DFT results

- cyclic surface species cyclo[CH(SiI)CHCHCHCH] on the mixed cobalt/silicon-terminated CoSi(100) face: rev-vdW-DF2 internal Si-C bond length of the adsorbate 1.91 angstrom, length of the longest C-C bond within the adsorbed species 1.55 angstrom
- cyclo[CH(SiCl)CHCHCHCH] adsorbed on Si/Ti-terminated C54-TiSi2(131) (axes a < b < c): rev-vdW-DF2 (remark: some starts fell apart, so it may be short-lived) internal Si-C bond length of the adsorbate 1.93 angstrom, length of the longest C-C bond within the adsorbed species 1.57 angstrom